The reaction O-H* + Ru(EtCp)2 → O-Ru(EtCp)* + EtCpH (Ru(EtCp)2 = bis(ethylcyclopentadienyl)ruthenium) at a full inhibitor layer of (dimethylamino)dimethyl(octyl)silane (bound by SiMe2(nOct)(NMe2) + H* → SiC10H23* + C2H7N; 2.8 per nm²), less one molecule per cell, on amorphous SiO2 surface with an OH density of 4.1 nm⁻² (1.45 nm² of surface per supercell) was studied in r2SCAN+rVV10 (remark: not checked against measurements; one patch of a glass that a learned potential made; the reference layer relaxed to a lower form; the slab has a lower form), where its ΔE_rxn (separated reactants → adsorbed products) equals 0.86 eV.

The reaction [C8H17S]* + Mo(CO)6 → [C8H17S]Mo(CO)5* + CO at a full inhibitor layer of 1-octanethiol (bound by OctSH → C8H17S* + ½ H2; 5.6 per nm²) on clean TiN(100) surface (10 Pa gas pressure, 1.78 nm² cell) was studied in transition-state theory on r2SCAN+rVV10 (remark: not checked against measurements; from a constrained structure, not a true saddle; with estimated vibrations), where its log10 of the pre-exponential factor for the reaction from the adsorbed state in s⁻¹ at 250 °C equals 10.6 and its log10 of the rate constant from the adsorbed state in s⁻¹ at 250 °C equals -80.6.

Within HSE06-D3(BJ)//r2SCAN+rVV10, the reaction [C2H4S2]H* + HfCl4 → [C2H4S2]HfCl3* + HCl at a full inhibitor layer of 1,2-ethanedithiol (bound by ethanedithiol + OH* → C2H5S2* + H2O; 3.3 per nm²), less one molecule per cell, on amorphous HfO2 surface with an OH density of 6.7 nm⁻² (1.19 nm² of surface per supercell) (remark: not checked against measurements; one patch of a glass that a learned potential made) is found to have an ETS relative to the separated reactants of -0.33 eV, a barrier height measured from the adsorbed state of 1.21 eV, a ΔE_rxn (separated reactants → adsorbed products) of -0.89 eV and a reaction energy to the fully separated products, referenced to the separated reactants of -0.27 eV.

Within transition-state theory on optB88-vdW//r2SCAN+rVV10, MoCl5 adsorbed on a full inhibitor layer of benzenethiol (bound by PhSH → C6H5S* + ½ H2; 2.0 per nm²), less one molecule per cell, on clean W(110) (10 Pa gas pressure, 1.48 nm² cell) (remark: not checked against measurements; with estimated vibrations) is found to have a log10 θ_mol,eq (fractional, non-reactive) at 400 °C of 0.0.

Within r2SCAN+rVV10, RuO4 adsorbed on a full inhibitor layer of octylphosphonic acid (bound by OctPO3H2 → PC8H18O3* + ½ H2; 5.7 per nm²) on clean Ru(0001) (1.57 nm² of surface per supercell) (remark: not checked against measurements; includes a rearrangement of the surface) is found to have a non-dissociative adsorption energy (negative if bound) of -0.94 eV.

Tricarbonyl(trimethylenemethane)ruthenium adsorbed on a full inhibitor layer of (dimethylamino)dimethyl(octyl)silane (bound by SiMe2(nOct)(NMe2) → SiC12H28N* + ½ H2; 1.3 per nm²), less one molecule per cell, on clean Cu(111) (1.48 nm² of surface per supercell) was studied in optB88-vdW//r2SCAN+rVV10 (remark: not checked against measurements), where its non-dissociative adsorption energy (negative if bound) equals -0.71 eV.